Simulation summary

Crystal; Symmetry; Theory; Result
Ti2Pt2SnSi; Pm; HSE; computed bandgap 1.44 eV
La2InGe2; P4/mbm; r²SCAN; "volume-specific absorption cross-section σ_abs/V of a small sphere in H₂O (400–700 nm) 14 μm²/μm³; volume-specific absorption cross-section σ_abs/V of a small sphere in H₂O (700–1350 nm) 4.3 μm²/μm³"